First-principles data

r²SCAN predicts that NbNiIn in I4mm has an indium 5p occupation number per atom of 2.3 and an occupied In 5p band center relative to the Fermi level of -3.59 eV. r2SCAN+rVV10 predicts that AgOs2O2Br6 in Cm, No. 8 has a silver 4d occupation number per atom of 9.9, an occupied Ag 4d band center relative to the Fermi level of -2.36 eV, an osmium 5d occupation number per atom of 6.0, an occupied Os 5d band center relative to the Fermi level of -3.52 eV, an oxygen 2p occupation number per atom of 4.7 and an occupied O 2p band center relative to the Fermi level of -5.90 eV. r²SCAN gives Sr3Co(CN)3 in P6_3/m, No. 176 a cobalt 3d occupation number per atom of 7.9, a DOS-weighted average of E − E_VBM over occupied Co 3d states of -1.95 eV, a carbon 2p occupation number per atom of 2.9, a DOS-weighted average of E − E_VBM over occupied C 2p states of -5.45 eV, a nitrogen 2p occupation number per atom of 4.0 and a DOS-weighted average of E − E_VBM over occupied N 2p states of -5.07 eV. r²SCAN gives YPt2Si2 in Fmmm, No. 69 an yttrium 4d occupation number per atom of 2.1, an occupied Y 4d band center relative to the Fermi level of -3.06 eV, a platinum 5d occupation number per atom of 9.0, an occupied Pt 5d band center relative to the Fermi level of -4.49 eV, a silicon 3p occupation number per atom of 2.9 and an occupied Si 3p band center relative to the Fermi level of -4.50 eV. r²SCAN predicts that Sc2CuZn3 in Pmm2, No. 25 has a scandium 3d occupation number per atom of 2.1, an occupied Sc 3d band center relative to the Fermi level of -1.76 eV, a copper 3d occupation number per atom of 9.7, an occupied Cu 3d band center relative to the Fermi level of -3.21 eV, a zinc 3d occupation number per atom of 9.9 and an occupied Zn 3d band center relative to the Fermi level of -7.31 eV. r2SCAN+rVV10 predicts that PtSnBi3 in C2/m, No. 12 has a platinum 5d occupation number per atom of 9.0, an occupied Pt 5d band center relative to the Fermi level of -3.80 eV, a tin 5s occupation number per atom of 1.7, an occupied Sn 5s band center relative to the Fermi level of -6.85 eV, a tin 5p occupation number per atom of 2.3 and an occupied Sn 5p band center relative to the Fermi level of -3.19 eV. r²SCAN gives Hf2Rh3 in C2/m a hafnium 5d occupation number per atom of 2.8, an occupied Hf 5d band center relative to the Fermi level of -3.23 eV, a rhodium 4d occupation number per atom of 8.3 and an occupied Rh 4d band center relative to the Fermi level of -2.99 eV. r²SCAN gives Y2IrPdAl4 in Amm2, No. 38 an yttrium 4d occupation number per atom of 2.0, an occupied Y 4d band center relative to the Fermi level of -2.33 eV, an iridium 5d occupation number per atom of 8.2, an occupied Ir 5d band center relative to the Fermi level of -2.97 eV, a palladium 4d occupation number per atom of 9.3 and an occupied Pd 4d band center relative to the Fermi level of -4.00 eV. r2SCAN+rVV10 predicts that C21H15FO2 in P21 has a carbon 2p occupation number per atom of 2.8, a DOS-weighted average of E − E_VBM over occupied C 2p states of -4.48 eV, a hydrogen 1s occupation number per atom of 0.7, a DOS-weighted average of E − E_VBM over occupied H 1s states of -5.33 eV, an oxygen 2p occupation number per atom of 4.4 and a DOS-weighted average of E − E_VBM over occupied O 2p states of -3.97 eV. r²SCAN predicts that Ti3Ru in Immm, No. 71 has a titanium 3d occupation number per atom of 2.9, an occupied Ti 3d band center relative to the Fermi level of -1.60 eV, a ruthenium 4d occupation number per atom of 7.4 and an occupied Ru 4d band center relative to the Fermi level of -2.86 eV. r²SCAN predicts that Zn3Sb4O6F6 in I-43m, No. 217 has a zinc 3d occupation number per atom of 9.9, a DOS-weighted average of E − E_VBM over occupied Zn 3d states of -3.38 eV, an antimony 5s occupation number per atom of 1.5, a DOS-weighted average of E − E_VBM over occupied Sb 5s states of -5.46 eV, an antimony 5p occupation number per atom of 1.5 and a DOS-weighted average of E − E_VBM over occupied Sb 5p states of -2.98 eV. r²SCAN gives La4IrGa12 in Im-3m, No. 229 a gallium 4s occupation number per atom of 1.1, an occupied Ga 4s band center relative to the Fermi level of -5.89 eV, a gallium 4p occupation number per atom of 1.9 and an occupied Ga 4p band center relative to the Fermi level of -2.95 eV. r²SCAN predicts that Na2TbWO4(PO4) in Ibca, No. 73 has a terbium 5d occupation number per atom of 1.2, a DOS-weighted average of E − E_VBM over occupied Tb 5d states of -2.92 eV, a tungsten 5d occupation number per atom of 3.2, a DOS-weighted average of E − E_VBM over occupied W 5d states of -3.15 eV, a phosphorus 3p occupation number per atom of 1.0 and a DOS-weighted average of E − E_VBM over occupied P 3p states of -4.65 eV. r²SCAN predicts that Ca2Pt4Ga3Sb in P-4m2, No. 115 has a platinum 5d occupation number per atom of 9.1, an occupied Pt 5d band center relative to the Fermi level of -3.69 eV, a gallium 4s occupation number per atom of 1.3, an occupied Ga 4s band center relative to the Fermi level of -6.91 eV, a gallium 4p occupation number per atom of 2.4 and an occupied Ga 4p band center relative to the Fermi level of -3.59 eV. r²SCAN predicts that Mg3RhAl3Si2 in P-62m, No. 189 has a rhodium 4d occupation number per atom of 8.7, an occupied Rh 4d band center relative to the Fermi level of -2.74 eV, an aluminum 3p occupation number per atom of 2.4, an occupied Al 3p band center relative to the Fermi level of -3.85 eV, a silicon 3p occupation number per atom of 3.6 and an occupied Si 3p band center relative to the Fermi level of -2.91 eV. r2SCAN+U predicts that K2TlCeCl6 in P2_1/c, No. 14 has a cerium 4f occupation number per atom of 1.2, a DOS-weighted average of E − E_VBM over occupied Ce 4f states of -0.23 eV, a chlorine 3p occupation number per atom of 5.5 and a DOS-weighted average of E − E_VBM over occupied Cl 3p states of -2.97 eV. r2SCAN+U+rVV10 predicts that CsCuMn2Cl8 in P-3, No. 147 has a chlorine 3p occupation number per atom of 5.6 and a DOS-weighted average of E − E_VBM over occupied Cl 3p states of -2.14 eV. r²SCAN predicts that Fe3RhAs4 in Pm, No. 6 has an arsenic 4p occupation number per atom of 3.6 and an occupied As 4p band center relative to the Fermi level of -4.46 eV. r²SCAN predicts that PbTi(PO4)2 in C2/c, No. 15 has a lead 6s occupation number per atom of 1.9, a DOS-weighted average of E − E_VBM over occupied Pb 6s states of -4.82 eV, a lead 6p occupation number per atom of 0.8, a DOS-weighted average of E − E_VBM over occupied Pb 6p states of -3.13 eV, a titanium 3d occupation number per atom of 1.9 and a DOS-weighted average of E − E_VBM over occupied Ti 3d states of -3.94 eV. r²SCAN gives La2Ni4RhGe3 in P-4m2 a lanthanum 5d occupation number per atom of 2.3, an occupied La 5d band center relative to the Fermi level of -2.77 eV, a lanthanum 4f occupation number per atom of 0.2, an occupied La 4f band center relative to the Fermi level of -1.89 eV, a nickel 3d occupation number per atom of 8.8 and an occupied Ni 3d band center relative to the Fermi level of -1.96 eV. r²SCAN predicts that CuAl in I4_1/amd, No. 141 has a copper 3d occupation number per atom of 9.7, an occupied Cu 3d band center relative to the Fermi level of -4.10 eV, an aluminum 3p occupation number per atom of 2.6 and an occupied Al 3p band center relative to the Fermi level of -4.55 eV. r2SCAN+rVV10 predicts that KBi2 in Fd-3m has a potassium 3p occupation number per atom of 6.0, an occupied K 3p band center relative to the Fermi level of -15.28 eV, a bismuth 6s occupation number per atom of 1.9, an occupied Bi 6s band center relative to the Fermi level of -10.77 eV, a bismuth 6p occupation number per atom of 3.4 and an occupied Bi 6p band center relative to the Fermi level of -2.46 eV. r²SCAN gives CoPt2Zn in Cmmm, No. 65 a cobalt 3d occupation number per atom of 7.6, an occupied Co 3d band center relative to the Fermi level of -2.63 eV, a platinum 5d occupation number per atom of 9.2, an occupied Pt 5d band center relative to the Fermi level of -3.53 eV, a zinc 3d occupation number per atom of 10 and an occupied Zn 3d band center relative to the Fermi level of -7.35 eV. r²SCAN predicts that MgPdF4 in Cmmm, No. 65 has a palladium 4d occupation number per atom of 8.3, a DOS-weighted average of E − E_VBM over occupied Pd 4d states of -1.58 eV, a fluorine 2p occupation number per atom of 5.7 and a DOS-weighted average of E − E_VBM over occupied F 2p states of -3.86 eV.